{"formula": "Y6MoO12", "sg": "R-3, No. 148", "xc": "r2SCAN+D3(BJ)", "remark": "doubtful", "electron band mass [mₑ]": 6.25}
{"formula": "Sr2LaBiO6", "sg": "R-3", "xc": "mTASK", "electron band mass [mₑ]": 0.64}
{"formula": "Al3PAs2", "sg": "P3m1, No. 156", "xc": "DFT-PBEsol", "electron band mass [mₑ]": 0.38}
{"formula": "Mg4Te3O", "sg": "P-43m, No. 215", "xc": "DFT-r2SCAN", "electron band mass [mₑ]": 0.20}